Calculations on titanium triselenide [P21/m] (evaluated at temperature T = 300 K) with r²SCAN+rVV10 yield a heat-carrier mean free path (median) of 17 nm, a κ-weighted median phonon speed of 2.2 km/s and a median τ_ph (heat carriers) of 7.0 ps.
Calculations on holes in thallium bromide [Cmcm] with r²SCAN+SOC yield a peak thermoelectric power factor per relaxation time at 300 K for a thermopower magnitude of 100 μV/K or more of 5.5 ×10¹⁰ W/(m K² s) and a peak thermoelectric power factor per relaxation time at 600 K for a thermopower magnitude of 100 μV/K or more of 24 ×10¹⁰ W/(m K² s).